DFT results

* Li + Cl system (two neutral atoms in free space), zero of energy at infinitely separated atoms, lowest electronic state obtained: scalar-relativistic r²SCAN (remark: not checked against measurements) potential energy of interaction with the atoms 1.2 Å apart 6.479 eV, potential energy of interaction with the atoms 1.3 Å apart 2.485 eV, potential energy of interaction with the atoms 1.4 Å apart -0.270 eV, potential energy of interaction with the atoms 1.5 Å apart -2.121 eV
* Xe + Hf system (two neutral atoms in free space), zero of energy at infinitely separated atoms, lowest electronic state obtained: scalar-relativistic CCSD(T) (remark: not checked against measurements; lacks spin-orbit coupling, which matters here) potential energy of interaction with the atoms 1.2 Å apart 140.9 eV, potential energy of interaction with the atoms 1.3 Å apart 97.96 eV, potential energy of interaction with the atoms 1.4 Å apart 68.49 eV, potential energy of interaction with the atoms 1.5 Å apart 47.72 eV, potential energy of interaction with the atoms 1.6 Å apart 33.57 eV, potential energy of interaction with the atoms 1.8 Å apart 16.90 eV
* free pair of neutral iron atoms, zero of energy at infinitely separated atoms, lowest electronic state obtained: scalar-relativistic LDA (remark: not checked against measurements) potential energy of interaction with the atoms 1.2 Å apart 12.72 eV, potential energy of interaction with the atoms 1.3 Å apart 5.204 eV, potential energy of interaction with the atoms 1.4 Å apart 1.201 eV, potential energy of interaction with the atoms 1.5 Å apart -1.414 eV, potential energy of interaction with the atoms 1.6 Å apart -2.712 eV, potential energy of interaction with the atoms 1.8 Å apart -3.500 eV
* an isolated pair of neutral He and Ag atoms, lowest electronic state found, relative to the separate atoms: scalar-relativistic LDA (remark: not checked against measurements) potential energy of interaction with the atoms 0.3 Å apart 827.5 eV, potential energy of interaction with the atoms 0.35 Å apart 571.6 eV, potential energy of interaction with the atoms 0.4 Å apart 401.5 eV, potential energy of interaction with the atoms 0.45 Å apart 287.2 eV, potential energy of interaction with the atoms 0.5 Å apart 209.4 eV, potential energy of interaction with the atoms 0.6 Å apart 117.4 eV
* Be + Ga system (two neutral atoms in free space), zero of energy at infinitely separated atoms, lowest electronic state obtained: scalar-relativistic r²SCAN (remark: not checked against measurements) potential energy of interaction with the atoms 0.1 Å apart 8753.8 eV, potential energy of interaction with the atoms 0.125 Å apart 6090.0 eV, potential energy of interaction with the atoms 0.15 Å apart 4421.3 eV, potential energy of interaction with the atoms 0.2 Å apart 2516.2 eV, potential energy of interaction with the atoms 0.25 Å apart 1547.8 eV, potential energy of interaction with the atoms 0.3 Å apart 1018.1 eV
* H + Ge system (two neutral atoms in free space), zero of energy at infinitely separated atoms, lowest electronic state obtained: scalar-relativistic CCSD(T) (remark: not checked against measurements) potential energy of interaction with the atoms 0.6 Å apart 43.13 eV, potential energy of interaction with the atoms 0.7 Å apart 25.77 eV, potential energy of interaction with the atoms 0.8 Å apart 14.84 eV, potential energy of interaction with the atoms 0.9 Å apart 7.884 eV, potential energy of interaction with the atoms 1 Å apart 3.461 eV, potential energy of interaction with the atoms 1.1 Å apart 0.680 eV
* an isolated pair of neutral Na and Zn atoms, lowest electronic state found, relative to the separate atoms: scalar-relativistic r²SCAN (remark: not checked against measurements) potential energy of interaction with the atoms 2.8 Å apart -0.101 eV
* Sr + Ta system (two neutral atoms in free space), zero of energy at infinitely separated atoms, lowest electronic state obtained: scalar-relativistic ωB97M-V (remark: not checked against measurements) potential energy of interaction with the atoms 0.8 Å apart 577.1 eV, potential energy of interaction with the atoms 0.9 Å apart 358.4 eV, potential energy of interaction with the atoms 1 Å apart 227.1 eV
* O + Nb system (two neutral atoms in free space), zero of energy at infinitely separated atoms, lowest electronic state obtained: scalar-relativistic Hartree-Fock (remark: not checked against measurements) potential energy of interaction with the atoms 0.45 Å apart 915.4 eV, potential energy of interaction with the atoms 0.5 Å apart 682.3 eV, potential energy of interaction with the atoms 0.6 Å apart 390.0 eV, potential energy of interaction with the atoms 0.7 Å apart 220.0 eV, potential energy of interaction with the atoms 0.8 Å apart 122.0 eV, potential energy of interaction with the atoms 0.9 Å apart 67.62 eV
* P + Lu system (two neutral atoms in free space), zero of energy at infinitely separated atoms, lowest electronic state obtained: scalar-relativistic PBE0 (remark: not checked against measurements) potential energy of interaction with the atoms 2 Å apart -1.865 eV, potential energy of interaction with the atoms 2.2 Å apart -2.837 eV
* K + Tc system (two neutral atoms in free space), zero of energy at infinitely separated atoms, lowest electronic state obtained: scalar-relativistic LDA (remark: not checked against measurements) potential energy of interaction with the atoms 0.6 Å apart 834.4 eV, potential energy of interaction with the atoms 0.7 Å apart 504.4 eV, potential energy of interaction with the atoms 0.8 Å apart 303.0 eV, potential energy of interaction with the atoms 0.9 Å apart 182.8 eV, potential energy of interaction with the atoms 1 Å apart 114.5 eV, potential energy of interaction with the atoms 1.1 Å apart 72.90 eV
* Te + La system (two neutral atoms in free space), zero of energy at infinitely separated atoms, lowest electronic state obtained: scalar-relativistic MP2 (remark: not checked against measurements; less sure, as one determinant describes the pair poorly) potential energy of interaction with the atoms 1.8 Å apart 16.56 eV